First-principles data

Task: estimate the RPBE + defect scattering theory result for an additional atom of scandium in Al2 Sc1 (space group Fd-3m) (kick-out configuration on an Al site) (remark: not checked against measurements; less reliable, as a host atom has left its site).
Answer: residual resistivity increase per at.% of defects, dilute limit 47.6 μΩ cm per at.%

Task: estimate the LAK + defect scattering theory result for an additional atom of aluminum in Al3 Ni1 (space group Pnma) (kick-out configuration on an Ni site) (remark: not checked against measurements; less reliable, as a host atom has left its site).
Answer: direction-averaged residual resistivity per atomic percent in the dilute limit 21.0 μΩ cm per at.%

Q: What does r2SCAN + defect scattering theory give for interstitial N next to a vacancy of Mo in Al8Mo3 (space group C2/m) (vacancy on the 4i Mo site, cell with β = 101°) (remark: not checked against measurements; only the initial slope, as a whole at.% may add far less; may not be converged with the cell's size)?
A: The direction-averaged residual resistivity per atomic percent in the dilute limit is 3800 μΩ cm per at.%, the residual resistivity increase per at.% of defects along [100], dilute limit is 3030 μΩ cm per at.%, the dilute-limit defect resistivity per at.% for current along b is 5900 μΩ cm per at.% and the specific residual resistivity along the c axis (dilute limit) is 2770 μΩ cm per at.%.

Q: What does r2SCAN + defect scattering theory give for N at a vacancy of Pd near Pd on Al's site in Al3 Pd2 (space group P-3m1) (replacing one 1a Al atom) (remark: not checked against measurements; probably only metastable against splitting into two defects)?
A: The direction-averaged residual resistivity per atomic percent in the dilute limit is 41.8 μΩ cm per at.%, the residual resistivity increase per at.% of defects along [100], dilute limit is 33.2 μΩ cm per at.% and the specific residual resistivity along the c axis (dilute limit) is 59.1 μΩ cm per at.%.

Task: estimate the r2SCAN + defect scattering theory result for an additional atom of tungsten in Si3 W5 (space group I4/mcm) (kick-out configuration on an Si site) (remark: not checked against measurements; less reliable, as a host atom has left its site; spin-orbit coupling would change it).
Answer: direction-averaged residual resistivity per atomic percent in the dilute limit 125 μΩ cm per at.%, residual resistivity increase per at.% of defects along [100], dilute limit 120 μΩ cm per at.% and specific residual resistivity along the c axis (dilute limit) 135 μΩ cm per at.%

Q: What does PBEsol + defect scattering theory give for a pair made of an aluminum monovacancy and the nitrogen interstitial in Al6 Re1 (space group Cmcm) (vacancy on the 8g Al site, in a hole beside the vacant site) (remark: not checked against measurements; only the initial slope, as a whole at.% may add far less; may not be converged with the cell's size)?
A: The direction-averaged residual resistivity per atomic percent in the dilute limit is 88.0 μΩ cm per at.%.

Task: estimate the r2SCAN + defect scattering theory result for a pair made of an aluminum monovacancy and the oxygen interstitial in Al3 Nb1 (space group I4/mmm) (D022-type structure, Al vacancy at 4d) (remark: not checked against measurements; only the initial slope, as a whole at.% may add far less).
Answer: direction-averaged residual resistivity per atomic percent in the dilute limit 196 μΩ cm per at.%, residual resistivity increase per at.% of defects along [100], dilute limit 82.9 μΩ cm per at.% and specific residual resistivity along the c axis (dilute limit) 423 μΩ cm per at.%

Q: What does LAK + defect scattering theory give for a pair made of an aluminum monovacancy and the ruthenium interstitial in Al3 Ni2 (space group P-3m1) (vacancy on the 2d Al site, in a hole beside the vacant site) (remark: not checked against measurements)?
A: The direction-averaged residual resistivity per atomic percent in the dilute limit is 27.9 μΩ cm per at.%.

Task: estimate the PBEsol + defect scattering theory result for a pair made of an aluminum monovacancy and the nitrogen interstitial in Al1 Ir1 (space group Pm-3m) (remark: not checked against measurements; only metastable, as the same atoms are lower as a pair).
Answer: residual resistivity increase per at.% of defects, dilute limit 42.5 μΩ cm per at.%

Task: estimate the LAK + defect scattering theory result for interstitial O next to a vacancy of Al in Al3Zr (space group I4/mmm) (vacancy on the 4d Al site, D023 structure) (remark: not checked against measurements).
Answer: direction-averaged residual resistivity per atomic percent in the dilute limit 31.1 μΩ cm per at.%

Q: What does LAK + defect scattering theory give for a pair made of an aluminum monovacancy and the nitrogen interstitial in Al2 Pt1 (space group Fm-3m) (remark: not checked against measurements; only metastable, as the same atoms are lower as a pair)?
A: The residual resistivity increase per at.% of defects, dilute limit is 17.4 μΩ cm per at.%.

Task: estimate the r2SCAN + defect scattering theory result for the rearranged defect that replaces one Si with C in PdSi (space group Pnma) (remark: not checked against measurements; less reliable, as a host atom has left its site).
Answer: direction-averaged residual resistivity per atomic percent in the dilute limit 45.5 μΩ cm per at.%, residual resistivity increase per at.% of defects along [100], dilute limit 30.8 μΩ cm per at.%, dilute-limit defect resistivity per at.% for current along b 49.5 μΩ cm per at.% and specific residual resistivity along the c axis (dilute limit) 56.1 μΩ cm per at.%

Q: What does RPBE + defect scattering theory give for a pair made of a niobium monovacancy and the carbon interstitial in Nb1 Si2 (space group P6222) (in a hole beside the vacant site) (remark: not checked against measurements)?
A: The direction-averaged residual resistivity per atomic percent in the dilute limit is 83.1 μΩ cm per at.%.

Task: estimate the PBEsol + defect scattering theory result for a pair made of a calcium monovacancy and the oxygen interstitial in Ca1 Si1 (space group Cmcm) (remark: not checked against measurements; only metastable, as the same atoms are lower as a pair).
Answer: direction-averaged residual resistivity per atomic percent in the dilute limit 49.5 μΩ cm per at.%

Q: What does RPBE + defect scattering theory give for the rearranged defect originating from H_Al in Al1 Cu1 (space group C2/m) (initial site Al(4i), nearest-neighbor distance to Cu 2.50 Å, β = 125°) (remark: not checked against measurements; a host atom left its site as it relaxed)?
A: The direction-averaged residual resistivity per atomic percent in the dilute limit is 6.53 μΩ cm per at.%.

Task: estimate the LAK + defect scattering theory result for the rearranged defect that began as C on Ca's site in CaSi2 (space group R-3m) (remark: not checked against measurements; a host atom left its site as it relaxed).
Answer: direction-averaged residual resistivity per atomic percent in the dilute limit 151 μΩ cm per at.%

Q: What does RPBE + defect scattering theory give for an added P atom in TiSi2 (space group Cmcm) (having taken the site of one Si, which it pushed off) (remark: not checked against measurements; less reliable, as a host atom has left its site)?
A: The direction-averaged residual resistivity per atomic percent in the dilute limit is 57.0 μΩ cm per at.%.

Task: estimate the r2SCAN + defect scattering theory result for a pair made of an aluminum monovacancy and the nitrogen interstitial in Al3 Ta1 (space group I4/mmm) (vacant Al 2b site, D0_22 (TiAl3-type) lattice) (remark: not checked against measurements; only the initial slope, as a whole at.% may add far less; may not be converged with the cell's size; spin-orbit coupling would change it).
Answer: direction-averaged residual resistivity per atomic percent in the dilute limit 54.3 μΩ cm per at.%, residual resistivity increase per at.% of defects along [100], dilute limit 59.3 μΩ cm per at.% and specific residual resistivity along the c axis (dilute limit) 44.2 μΩ cm per at.%

Q: What does r2SCAN + defect scattering theory give for O at a vacancy of Pt near Pt on Al's site in Al3 Pt2 (space group P-3m1) (substituting one 2d Al atom) (remark: not checked against measurements)?
A: The direction-averaged residual resistivity per atomic percent in the dilute limit is 38.2 μΩ cm per at.%, the residual resistivity increase per at.% of defects along [100], dilute limit is 28.0 μΩ cm per at.% and the specific residual resistivity along the c axis (dilute limit) is 58.4 μΩ cm per at.%.

Task: estimate the RPBE + defect scattering theory result for a pair made of an yttrium monovacancy and the nitrogen interstitial in Al3 Y1 (space group P63/mmc) (in a hole beside the vacant site) (remark: not checked against measurements).
Answer: direction-averaged residual resistivity per atomic percent in the dilute limit 66.0 μΩ cm per at.%

Q: What does PBEsol + defect scattering theory give for a pair made of an aluminum monovacancy and the oxygen interstitial in Al3 Ru2 (space group I4/mmm) (vacant Al 2a site) (remark: not checked against measurements; only metastable, as the same atoms are lower as a pair)?
A: The direction-averaged residual resistivity per atomic percent in the dilute limit is 52.3 μΩ cm per at.%.

Q: What does RPBE + defect scattering theory give for the rearranged defect originating from N_Os in Os1 Si1 (space group Pm-3m) (remark: not checked against measurements; a host atom left its site as it relaxed; spin-orbit coupling would change it; another form has nearly the same energy)?
A: The residual resistivity increase per at.% of defects, dilute limit is 25.3 μΩ cm per at.%.

Task: estimate the r2SCAN + defect scattering theory result for the oxygen interstitial in Pt1 Si1 (space group Pnma) (remark: not checked against measurements; the crystal distorts easily, so it may depend on the cell; may depend on the cell's size; another form has nearly the same energy).
Answer: direction-averaged residual resistivity per atomic percent in the dilute limit 40.3 μΩ cm per at.%

Task: estimate the RPBE + defect scattering theory result for interstitial O next to a vacancy of Mo in Al5Mo (space group R-3c) (remark: not checked against measurements).
Answer: direction-averaged residual resistivity per atomic percent in the dilute limit 107 μΩ cm per at.%

Q: What does LAK + defect scattering theory give for a pair made of a lutetium monovacancy and the oxygen interstitial in Al3 Lu1 (space group Pm-3m) (remark: not checked against measurements)?
A: The residual resistivity increase per at.% of defects, dilute limit is 23.7 μΩ cm per at.%.

Task: estimate the PBEsol + defect scattering theory result for an added Al atom in Cu3Al (space group Pmmn) (having taken the site of one Cu, which it pushed off, with the a axis shorter than b) (remark: not checked against measurements; may not be converged with the cell's size; a host atom left its site as it relaxed; may depend on the cell's size; another form has nearly the same energy).
Answer: direction-averaged residual resistivity per atomic percent in the dilute limit 8.48 μΩ cm per at.%

Task: estimate the RPBE + defect scattering theory result for an added Ge atom in NiSi2 (space group Fm-3m) (having taken the site of one Si, which it pushed off) (remark: not checked against measurements; the real crystal may never be dilute in its defects; less reliable, as a host atom has left its site).
Answer: residual resistivity increase per at.% of defects, dilute limit 22.9 μΩ cm per at.%

Q: What does LAK + defect scattering theory give for interstitial F in CoSi2 (space group Fm-3m) (having pushed one Co off its site) (remark: not checked against measurements; less reliable, as a host atom has left its site)?
A: The residual resistivity increase per at.% of defects, dilute limit is 28.1 μΩ cm per at.%.

Q: What does RPBE + defect scattering theory give for a pair made of a titanium monovacancy and the chlorine interstitial in Si3 Ti5 (space group P63/mcm) (Ti vacancy at the 6g site) (remark: not checked against measurements; only the initial slope, as a whole at.% may add far less)?
A: The direction-averaged residual resistivity per atomic percent in the dilute limit is 79.2 μΩ cm per at.%.